Calculated properties

- (100) CrNa3O4 surface (space group I-42m), 12.5 Å film: HSE06 hybrid DFT (remark: doubtful: it includes the strain energy of another functional's geometry) surface energy 0.80 J/m²
- (10-10) Mo2VCsO8 surface (space group P-3m1), 4.9 Å film: HISS electron affinity 3.75 eV
- (11-20) SnCa2Te3 surface (space group P-3m1), 11.1 Å film: TASK ionization potential 4.02 eV
- Mg2Zn5S7 (space group R3m), Li substituting for Zn (site 5 of 5), 1 in 15: HSE06 hybrid DFT (remark: doubtful: it includes the strain energy of another functional's geometry) substitution energy 1.27 eV
- Na2ThAs2 (space group P-3m1), (10-11) surface, 13.7 Å film: r²SCAN+SOC electron affinity 4.20 eV
- Cu3SbSe4 (space group P-43m), neutral Sb-on-Se antisite, 32-atom cell, from the pure elements: DFT (PBEsol) defect formation energy 1.00 eV
- ReSrBa2O6 (space group C2/m), neutral Ba vacancy, 30-atom cell: r2SCAN meta-GGA density of states within about 0.4 eV of the Fermi level 0.380 states/eV per atom
- NbAs (space group I41md): HSE06 hybrid DFT calculated gap between filled and empty levels 0.000 eV